{"compound": "β-Si3N4", "space_group": "P63/m", "system": "Mg on Si's site next to interstitial H, charge 0, Cs symmetry", "method": "PBEsol at r²SCAN's lattice", "bond length H-N (at the defect) [Å]": 1.043}